Calculated properties

r2SCAN predicts that BiAsO [P2₁/m, No. 11] has a net magnetic moment μ of 0.00 μB per atom.